DFT results

PBEsol run on cubic ordered Cs₀.₇₅Na₀.₂₅I (Pm3̄m) finished: mean high-frequency relative permittivity = 2.958, mean long-wavelength refractive index = 1.720, n_e − n_o = 0.000
PBE run on D022 VAl3 (I4/mmm), +1.5% uniaxial strain along [110] finished: average Fermi velocity = 2.103 10⁵ m/s